Computed values

compound; space group; system; functional; remark; energy of substitution [eV]
Hf2CN; P-3m1; substitutional bismuth impurity at the hafnium site, substitution level 1/18; r2SCAN; doubtful; 7.29
hexagonal lanthana; P-3m1; substitutional barium impurity at the lanthanum site, substitution level 1/12; PBE; -; 4.25
ordered Al0.5InGa0.5O3; P-6m2; substitutional zinc impurity at the indium site, substitution level 1/6; SevenNet-l3i5 (machine-learned potential); -; 1.84
C54 TiSi2; Fddd; Nb substituting for Ti, 1 in 12; PBE; -; -0.06
Ga3Te2Se; C2/m; substitutional iron impurity at the gallium site (next to 1 Ga, 2 Se and 1 Te), substitution level 1/18; PBE+D3(BJ); -; 1.84
ZrSiS; P4/nmm; Cl substituting for S, 1 in 8; TPSS; doubtful: it includes the strain energy of another functional's geometry; 0.93
Sc2YN3; C2/m; substitutional oxygen impurity at the nitrogen site (site 1 of 2), substitution level 1/15; PBE; doubtful; -3.29
ordered Si0.25Ge0.75; P-4m2; substitutional phosphorus impurity at the silicon site, substitution level 1/8; PBE; doubtful: it includes the strain energy of another functional's geometry; 0.46
tetragonal tungsten disilicide; -; substitutional arsenic impurity at the silicon site, substitution level 1/18; PET-OMat-S (machine-learned potential); -; 1.19
ordered Hf0.5Ti0.5S2; Pc; substitutional chlorine impurity at the sulfur site (site 4 of 4), substitution level 1/16; PBE; doubtful: the cell isn't fully relaxed; -0.38
Ni4CoRu3; P2/m; substitutional rhodium impurity at the nickel site (next to 4 Ni and 8 Ru), substitution level 1/16; SevenNet-l3i5 (machine-learned potential); -; 0.37
Sr2TiRuO6; P4/mmm; Na substituting for Sr, 1 in 8; PET-MAD-S 1.6 (machine-learned potential); -; 3.62
LiB4Ge; Pmmm; substitutional lead impurity at the lithium site, substitution level 1/4; PBE; -; 2.25
Cd2Zn3S3Te2; R3m; Sb substituting for Te (site 2 of 2), 1 in 8; optB86b-vdW; doubtful: it includes the strain energy of another functional's geometry; 1.29
Li6CdTl5; P3m1; Ge substituting for Tl (site 5 of 5), 1 in 15; PBEsol; -; 0.08
Au3Cu; Pm-3m; Pt substituting for Cu, 1 in 8; PBEsol; -; 0.37
VNbTaN3; P3m1; substitutional oxygen impurity at the nitrogen site (next to 3 Ta and 3 V), substitution level 1/12; LDA; -; -1.16
ordered In0.75Ga0.25Te0.5Se0.5; P3m1; substitutional phosphorus impurity at the selenium site (next to 3 Ga), substitution level 1/8; PBE+D3(BJ); -; 1.16
ordered ZnSe0.5Te0.5; P3m1; substitutional iodine impurity at the tellurium site, substitution level 1/9; PBE+D3(BJ); doubtful: it includes the strain energy of another functional's geometry; 0.62
AlGa2As2Sb; Cm; substitutional bismuth impurity at the antimony site, substitution level 1/6; PET-OMat-S+D3(BJ) (machine-learned potential); -; 0.53
GaAl; R-3m; Hg substituting for Ga, 1 in 25; PBE+D3; doubtful: it includes the strain energy of another functional's geometry; 0.34
ordered Ge0.25Si0.75; P3m1; substitutional arsenic impurity at the silicon site (site 5 of 9), substitution level 1/27; PBE; -; 0.57
ordered YSc0.5Al0.5N2; R-3m; substitutional carbon impurity at the nitrogen site (next to 3 Al and 3 Y), substitution level 1/16; r2SCAN; -; 3.59
ordered Si1.5Ge0.5C; P21; substitutional bismuth impurity at the germanium site, substitution level 1/4; r²SCAN+SOC; doubtful: it includes the strain energy of another functional's geometry; 2.53